r²SCAN+rVV10 run on AsTeS3(011) surface (P21/c), S-terminated, with Te beneath, from the bulk band edges finished: ionization potential (IP) = 5.17 eV
HSE run on LaBN2 (P-1), (010) surface, ending in N over N and La2B2N, from the bulk band edges finished: ionization potential (IP) = 5.09 eV